(10-10)-oriented rhombohedral ordered Sc0.5Al0.5N surface in No. 166, 5.3 Å film / RPBE / valence band maximum below the vacuum level 4.3 eV